crystal, space group, system, theory, remark, result
diamond cubic Si, Fd-3m, "interstitial N, net spin 0 μB at charge +1 and 1 μB at charge 0", r2SCAN + one-dimensional multiphonon theory with HSE06 coupling, "the carrier changes its orbital on the way; such values missed their lab check badly, and real capture can be far faster", "direct multiphonon hole capture cross-section at 300 K, charge state 0 1.1e-15 cm²"
indium gallium zinc oxide (InGaZnO4), "P2/m, No. 10", "native Ga interstitial (Ga_{i}), ordered cations, spin moment of 1 μB in the +2 charge state and 0 μB in the +1 charge state, with the +1 state in a metastable geometry", r2SCAN + one-dimensional multiphonon theory with HSE06 coupling, "one charge is never the lowest (negative U); the same atoms are lower as another defect; near or past the s-wave limit, so it only shows fast capture; such values missed their lab check badly, and real capture can be far faster", electron capture cross section by direct multiphonon emission at 300 K for the defect in charge state +2 1.4e-13 cm²
monoclinic HfO2, P21/c, "Na on Hf's site, net spin 1 μB at charge 0 and 0 μB at charge -1, in a metastable form at charge -1", HISS + one-dimensional multiphonon theory with HSE06 coupling, "one vibration describes it poorly; the host also self-traps holes; from an extrapolated curve; near or past the s-wave limit, so it only shows fast capture; such values missed their lab check badly, and real capture can be far faster", "direct multiphonon hole capture cross-section at 300 K, charge state -1 1.3e-12 cm²"
gallium mononitride (GaN), -, "Ru-for-Ga substitution (Ru_{Ga}), M_tot = 1 μ_B at q = 0, M_tot = 2 μ_B at q = -1, metastable state at q = -1", HSE06 + one-dimensional multiphonon theory, "the carrier changes its orbital on the way; such values missed their lab check badly, and real capture can be far faster", "electron capture cross section by direct multiphonon emission at 300 K for the defect in charge state 0 1.3e-17 cm²; electron capture cross section by direct multiphonon emission at 150 K for the defect in charge state 0 8.4e-18 cm²; electron capture cross section by direct multiphonon emission at 450 K for the defect in charge state 0 1.8e-17 cm²; direct multiphonon electron capture coefficient at 300 K for the defect in charge state 0 3.4e-10 cm³/s; apparent activation energy for thermally activated electron capture, from σ_n(T) near 300 K, capture at charge 0 0.02 eV"